{"compound": "TiFe4Au", "space_group": "F-43m", "system": "neutral vacancy on the gold sublattice (V_Au), pure-element reservoirs, 24-atom supercell", "method": "PBEsol", "remark": "doubtful", "formation energy E_f [eV]": 3.19}
{"compound": "FePtPd2Ni4", "space_group": "Pmmm", "system": "neutral antisite platinum on the palladium sublattice (Pt_Pd), pure-element reservoirs, 32-atom supercell", "method": "PET-OMat-S (machine-learned potential)", "formation energy E_f [eV]": -0.37}
{"compound": "Ti5Ge2Sb", "space_group": "I4/mcm", "system": "neutral vacancy on the antimony sublattice (V_Sb), pure-element reservoirs, 32-atom supercell", "method": "r²SCAN+SOC", "remark": "doubtful: it includes the strain energy of another functional's geometry", "formation energy E_f [eV]": 5.11}
{"compound": "Sr2PdNi3Sn4", "space_group": "P-4m2", "system": "neutral vacancy on the strontium sublattice (V_Sr), pure-element reservoirs, 30-atom supercell", "method": "PBEsol", "formation energy E_f [eV]": 3.50}
{"compound": "Ba3MgAg3", "space_group": "P-1", "system": "neutral vacancy on the magnesium sublattice (V_Mg), pure-element reservoirs, 28-atom supercell", "method": "SG4", "remark": "doubtful: it includes the strain energy of another functional's geometry", "formation energy E_f [eV]": 0.89}
{"compound": "Ti4GaGe7", "space_group": "C2", "system": "neutral Ga-on-Ge antisite (site 5 of 5), 48-atom cell, from the pure elements", "method": "AM05", "remark": "doubtful: it includes the strain energy of another functional's geometry", "formation energy E_f [eV]": 0.03}
{"compound": "Mg4LaCu", "space_group": "P-62m", "system": "neutral Mg-on-La antisite, 54-atom cell, from the pure elements", "method": "r²SCAN+SOC", "remark": "doubtful: it includes the strain energy of another functional's geometry", "formation energy E_f [eV]": 1.27}
{"compound": "La3PdSn3Ge2", "space_group": "P31m", "system": "neutral vacancy on the tin sublattice (V_Sn), pure-element reservoirs, 27-atom supercell", "method": "r²SCAN", "formation energy E_f [eV]": 0.63}
{"compound": "IrCo4", "space_group": "I4/mmm", "system": "neutral H interstitial, 25-atom cell, Co-rich", "method": "PBEsol", "formation energy E_f [eV]": 0.02}
{"compound": "Ca3Pd8Au", "space_group": "Cm", "system": "neutral vacancy on the calcium sublattice (V_Ca) (next to 3 Au, 1 Ca and 12 Pd), pure-element reservoirs, 36-atom supercell", "method": "r²SCAN+SOC", "remark": "doubtful: it includes the strain energy of another functional's geometry", "formation energy E_f [eV]": 3.91}
{"compound": "Na2ScAgCl6", "space_group": "R3", "system": "neutral vacancy on the sodium sublattice (V_Na) (site 1 of 2), pure-element reservoirs, 30-atom supercell", "method": "PBEsol", "formation energy E_f [eV]": 4.16}
{"compound": "Ta3Mo", "space_group": "P4/nmm", "system": "neutral vacancy on the tantalum sublattice (V_Ta) (next to 4 Mo and 10 Ta), supercell of 32 atoms, under tantalum-rich conditions", "method": "HSE06", "remark": "doubtful: it includes the strain energy of another functional's geometry", "formation energy E_f [eV]": 4.53}
{"compound": "Y3Ru3Ga8", "space_group": "C2/m", "system": "neutral gallium interstitial (Ga_i), pure-element reservoirs, 28-atom supercell", "method": "r²SCAN", "formation energy E_f [eV]": 1.65}
{"compound": "Hf3Rh2Al3", "space_group": "P-62m", "system": "neutral interstitial hydrogen (H_i), pure-element reservoirs, 24-atom supercell", "method": "HSE06", "remark": "doubtful: it includes the strain energy of another functional's geometry", "formation energy E_f [eV]": -0.02}
{"compound": "Mg3Cd3S2Te4", "space_group": "P1", "system": "neutral Mg vacancy (site 3 of 3), 36-atom cell, from the pure elements", "method": "PET-OMAD-S (machine-learned potential)", "formation energy E_f [eV]": 3.52}
{"compound": "Sc3CAs", "space_group": "Cmcm", "system": "neutral arsenic interstitial (As_i), pure-element reservoirs, 30-atom supercell", "method": "HSE06", "remark": "doubtful: it includes the strain energy of another functional's geometry", "formation energy E_f [eV]": 1.60}